Calculated properties

Formula, Symmetry, Case, Method, Electron effective mass [m_e]
SO2, Aea2, +2% uniaxial strain along [010], r2SCAN+D3(BJ), 2.47